| Compound | Symmetry | Case | Theory | Result |
|---|---|---|---|---|
| F18 V5 | P3̄1m | - | r2SCAN+U | density 2.68 g/cm³; energy above competing phases 18 meV/atom |
| elpasolite Rb₂KCrF₆ | - | - | r2SCAN+U | density 3.65 g/cm³; energy above competing phases -20 meV/atom |
| As1 Mn1 Rb1 | P4/nmm | - | r²SCAN | density 4.44 g/cm³; energy above competing phases -137 meV/atom; cohesive energy 2.94 eV/atom |
| Tl2MnO3 | C2/c | - | r2SCAN+U | density 8.55 g/cm³ |
| N2 Sr2 Zn1 | I4/mmm | - | r²SCAN | density 4.70 g/cm³; energy above competing phases -147 meV/atom; cohesive energy 3.65 eV/atom |
| Hf1 I6 Zr2 | C2/m | - | r2SCAN+rVV10 | density 6.49 g/cm³; energy above competing phases 14 meV/atom; cohesive energy 4.02 eV/atom |
| C2 K2 Pt1 | P3̄m1 | - | r2SCAN+rVV10 | density 4.25 g/cm³; energy above competing phases -35 meV/atom; cohesive energy 4.82 eV/atom |
| K2PdI2Br4 | I4/mmm | - | r2SCAN+rVV10 | density 4.30 g/cm³; energy above competing phases 35 meV/atom; cohesive energy 2.69 eV/atom |
| LiPH3Cl | P21/m | - | r2SCAN+rVV10 | density 1.49 g/cm³; cohesive energy 2.95 eV/atom |
| Al1 Be4 Nb1 | Cmmm | without spin polarization | r²SCAN | density 4.00 g/cm³; cohesive energy 4.36 eV/atom; states at Fermi level 0.28 per eV per atom |
| La1 Pt2 | P6/mmm | - | r²SCAN | density 12.74 g/cm³; energy above competing phases 80 meV/atom; cohesive energy 6.18 eV/atom; states at Fermi level 1.06 per eV per atom |
| Ac1 Br1 Te1 | P4/nmm | - | r2SCAN+D4 | density 7.30 g/cm³; energy above competing phases -2 meV/atom |